crystal, space group, system, theory, remark, result, expt.
trigonal AsHfI, P3m1, +1% biaxial strain parallel to (0001), PBE+D3(BJ), -, lattice constant a 3.893 Å; lattice constant c 6.332 Å; density 7.598 g/cm³; mean distance to the nearest neighbour 2.742 Å; shortest distance from As to its first shell of neighbours 2.603 Å; longest distance from As to its first shell of neighbours 2.603 Å, -
monoclinic Mg3O5Zn2, C2/m, under uniaxial strain of -1.5% in the [001] direction, DFT-PBEsol, -, lattice constant a 9.932 Å; lattice constant b 3.008 Å; lattice constant c 7.219 Å; density 4.998 g/cm³; mean distance to the nearest neighbour 2.101 Å; shortest distance from O to its first shell of neighbours 2.085 Å, -
Hf3C2, P63/mmc, -, DFT-r2SCAN, -, lattice constant a 3.267 Å; lattice constant c 16.31 Å; density 12.32 g/cm³; mean distance to the nearest neighbour 2.236 Å; shortest distance from Hf to its first shell of neighbours 2.210 Å; longest distance from Hf to its first shell of neighbours 2.341 Å, -
tetragonal SSeZn2, P-4m2, -, DFT-r2SCAN, -, lattice constant a 3.904 Å; lattice constant c 5.532 Å; density 4.761 g/cm³; mean distance to the nearest neighbour 2.373 Å; shortest distance from Se to its first shell of neighbours 2.434 Å; longest distance from Se to its first shell of neighbours 2.434 Å, -
antifluorite Cl6K2Sn, -, under uniaxial strain of +1% in the [111] direction, DFT-r2SCAN, -, lattice constant a 10.02 Å; density 2.707 g/cm³; mean distance to the nearest neighbour 2.683 Å; shortest distance from Sn to its first shell of neighbours 2.442 Å; longest distance from Sn to its first shell of neighbours 2.442 Å; mean transverse strain -0.217 %, "unstrained Cl6K2Sn (K2PtCl6 type (J1_1), Fm-3m): a = 9.99 Å; unstrained Cl6K2Sn (cubic, Fm-3m): density 2.71 g/cm³"
hexagonal BeP2SSc2, P-6m2, -, DFT-r2SCAN, -, lattice constant a 3.862 Å; lattice constant c 9.912 Å; density 2.503 g/cm³; mean distance to the nearest neighbour 2.310 Å; shortest distance from Sc to its first shell of neighbours 2.560 Å; longest distance from Sc to its first shell of neighbours 2.818 Å, -
orthorhombic Ca2Cr2O5, Pbam, -1% biaxial strain parallel to (001), DFT-r2SCAN, not the ground state, lattice constant a 5.295 Å; lattice constant b 9.930 Å; lattice constant c 3.932 Å; density 4.243 g/cm³; mean distance to the nearest neighbour 2.001 Å; shortest distance from O to its first shell of neighbours 1.863 Å, -
tetragonal AlN6Sc4Y, P4mm, -, DFT-PBEsol, -, lattice constant a 3.189 Å; lattice constant c 13.44 Å; density 4.615 g/cm³; mean distance to the nearest neighbour 2.142 Å; shortest distance from Sc to its first shell of neighbours 2.052 Å; longest distance from Sc to its first shell of neighbours 2.277 Å, -
Fe4Co3Pt, Cmmm, -1% uniaxial strain along [010], DFT-PBEsol, -, lattice constant a 6.447 Å; lattice constant b 7.619 Å; lattice constant c 3.787 Å; density 10.63 g/cm³; mean distance to the nearest neighbour 2.442 Å; shortest distance from Fe to its first shell of neighbours 2.394 Å, -
Tl2CO3, C2/m, +4.5% biaxial strain in the (010) plane, DFT-r2SCAN, -, lattice constant a 11.52 Å; lattice constant b 5.357 Å; lattice constant c 7.231 Å; density 7.087 g/cm³; mean distance to the nearest neighbour 1.778 Å; shortest distance from C to its first shell of neighbours 1.295 Å, "unstrained Tl2CO3 (monoclinic, C2/m): density 7.11 g/cm³ (298 K)"
tetragonal F2Na5Sb, P4/mmm, at a pressure of 12 GPa, PBE+D3(BJ), -, lattice constant a 4.314 Å; lattice constant c 6.852 Å; density 3.577 g/cm³; mean distance to the nearest neighbour 2.267 Å; mean distance from the Sb site to its 12 nearest neighbours 2.988 Å, -
CuPt-ordered AsIn2P, -, under uniaxial strain of -1% in the [0001] direction, DFT-PBE, -, lattice constant a 4.293 Å; lattice constant c 20.81 Å; density 5.033 g/cm³; mean distance to the nearest neighbour 2.595 Å; shortest distance from P to its first shell of neighbours 2.568 Å; longest distance from P to its first shell of neighbours 2.604 Å, -
In5PSb4, R3m, -, DFT-PBE, -, lattice constant a 4.600 Å; lattice constant c 56.36 Å; density 5.269 g/cm³; mean distance to the nearest neighbour 2.781 Å; shortest distance from P to its first shell of neighbours 2.589 Å; longest distance from P to its first shell of neighbours 2.743 Å, -
trigonal AlAsInSb, P3m1, -, DFT-PBEsol, -, lattice constant a 4.322 Å; lattice constant c 7.091 Å; density 4.899 g/cm³; mean distance to the nearest neighbour 2.561 Å, -
rhombohedral FeNaO2, R-3m, under uniaxial strain of +0.8% in the [0001] direction, DFT (LDA), -, lattice constant a 2.850 Å; lattice constant c 15.34 Å; density 5.117 g/cm³; mean distance to the nearest neighbour 2.006 Å; shortest distance from Fe to its first shell of neighbours 1.915 Å; longest distance from Fe to its first shell of neighbours 1.915 Å, "unstrained FeNaO2 (F5_1 type, R-3m): a = 3.03, c = 15.96 Å; unstrained FeNaO2 (phase not stated): density 4.05 g/cm³"
orthorhombic In7P3Sb4, Imm2, -, DFT-PBE, -, lattice constant a 4.491 Å; lattice constant b 4.491 Å; lattice constant c 44.32 Å; density 5.141 g/cm³; mean distance to the nearest neighbour 2.723 Å, -